Within SevenNet-0 (machine-learned potential), Pd<sub>8</sub>Ga<sub>2</sub>Bi (space group C2/m) is found to have a modulus of rigidity (Hill average) of 25.46 GPa, a Young's modulus E in the Hill approximation of 71.34 GPa, a polycrystalline Poisson's ratio ν (Hill average) of 0.401, a v<sub>L</sub> (polycrystal) of 3.721 km s⁻¹, a transverse sound velocity v<sub>t</sub> of the polycrystalline aggregate of 1.513 km s⁻¹ and an elastic Debye temperature θ<sub>D</sub> of 201.2 K. Sb<sub>2</sub>S<sub>2</sub>Se (space group R-3m) was studied in r2SCAN+D3(BJ), where its modulus of rigidity (Hill average) equals 22.40 GPa, its Young's modulus E in the Hill approximation equals 55.80 GPa, its C<sub>11</sub> equals 95.51 GPa, its C<sub>12</sub> equals 31.43 GPa and its C<sub>13</sub> equals 18.72 GPa. KSrAs (space group P4/nmm) was studied in PET-OMAD-S+D3(BJ) (machine-learned potential), where its modulus of rigidity (Hill average) equals 7.42 GPa, its Young's modulus E in the Hill approximation equals 19.85 GPa, its C<sub>11</sub> equals 37.22 GPa, its C<sub>12</sub> equals 4.51 GPa, its C<sub>13</sub> equals 16.66 GPa and its C<sub>33</sub> equals 34.17 GPa. CaMg<sub>6</sub>Lu (space group P-6m2) was studied in MACE-MPA-0 (machine-learned potential), where its modulus of rigidity (Hill average) equals 12.10 GPa, its Young's modulus E in the Hill approximation equals 32.64 GPa, its C<sub>11</sub> equals 49.18 GPa, its C<sub>12</sub> equals 37.01 GPa, its C<sub>13</sub> equals 19.37 GPa and its C<sub>33</sub> equals 74.46 GPa. Within MACE-MPA-0 (machine-learned potential), Mg<sub>2</sub>TeO<sub>5</sub> (space group C2/c) is found to have a modulus of rigidity (Hill average) of 63.30 GPa, a Young's modulus E in the Hill approximation of 162.8 GPa, a polycrystalline Poisson's ratio ν (Hill average) of 0.286, a v<sub>L</sub> (polycrystal) of 6.743 km s⁻¹, a transverse sound velocity v<sub>t</sub> of the polycrystalline aggregate of 3.691 km s⁻¹ and an elastic Debye temperature θ<sub>D</sub> of 543.7 K. CdSnAsP (space group Ama2) (C2-ordered, unlike-pair fraction 58%) was studied in PET-OMat-S (machine-learned potential), where its modulus of rigidity (Hill average) equals 24.23 GPa, its Young's modulus E in the Hill approximation equals 62.33 GPa, its maximum phonon frequency at Γ (simulation cell) equals 299.8 cm^-1, its ΔE relative to the I212121 configuration equals 2.765 meV atom⁻¹, its polycrystalline Poisson's ratio ν (Hill average) equals 0.286 and its v<sub>L</sub> (polycrystal) equals 4.010 km s⁻¹. Pt<sub>5</sub>ZnSi (space group P4/mmm) was studied in SG4, where its modulus of rigidity (Hill average) equals 86.05 GPa, its Young's modulus E in the Hill approximation equals 230.6 GPa, its C<sub>11</sub> equals 328.1 GPa, its C<sub>12</sub> equals 213.6 GPa, its C<sub>13</sub> equals 189.7 GPa and its C<sub>33</sub> equals 321.2 GPa. Ag4Pt (space group R-3m) was studied in MACE-MPA-0 (machine-learned potential), where its modulus of rigidity (Hill average) equals 35.35 GPa, its Young's modulus E in the Hill approximation equals 95.71 GPa, its C<sub>11</sub> equals 181.6 GPa, its C<sub>12</sub> equals 86.75 GPa, its C<sub>13</sub> equals 69.13 GPa and its C<sub>33</sub> equals 170.3 GPa.